tetragonal Mg5CdY8Ag2 [I4/mmm, tetragonal] was studied in DFT (r2SCAN), where its density of states within about 0.4 eV of the Fermi level equals 0.862 states/eV per atom and its energy of mixing from Mg3Y4Ag and Cd3Y4Ag in the P4/mmm structure equals 1.938 meV/atom.

A gold substitutional on nickel (13-fold site) in monoclinic Fe3Co4Pt3Ni2 [Pm, monoclinic] (1 in every 6 substituted) was studied in vdW-DF-C09, where its density of states within about 0.4 eV of the Fermi level equals 1.045 states/eV per atom, its spin polarisation near the Fermi level equals -54.94 %, its net spin moment of the cell equals 52.66 μB and its largest spin moment on one atom equals 2.791 μB.

cubic Sr6Mg2N [Fm-3m, cubic] was studied in hybrid DFT (HSE06), where its density of states within about 0.4 eV of the Fermi level equals 0.783 states/eV per atom.

orthorhombic TiCoCu2 [Fmmm, orthorhombic] was studied in DFT (r2SCAN), where its density of states within about 0.4 eV of the Fermi level equals 0.411 states/eV per atom, its shear modulus (Hill average) equals 67.95 GPa, its Young's modulus (Hill average) equals 181.6 GPa, its Poisson's ratio (Hill average) equals 0.337, its longitudinal speed of sound in a polycrystal equals 5.823 km/s and its transverse speed of sound in a polycrystal equals 2.890 km/s.

Within SOGGA, orthorhombic Pt3PdCo2Si6 [Pmm2, orthorhombic] is found to have a density of states within about 0.4 eV of the Fermi level of 0.309 states/eV per atom.

Within optB88-vdW, a platinum substitutional on gold (6-fold site) in orthorhombic Au7ZnIn2Sb2 [Fmmm, orthorhombic] (1 in every 14 substituted) is found to have a density of states within about 0.4 eV of the Fermi level of 0.366 states/eV per atom.

Within hybrid DFT (HSE06), Y2IrNi [P4/mmm] is found to have a density of states within about 0.4 eV of the Fermi level of 0.409 states/eV per atom.

Within HSEsol, Sc4GaTe2Se [P2/m] is found to have a density of states within about 0.4 eV of the Fermi level of 0.304 states/eV per atom.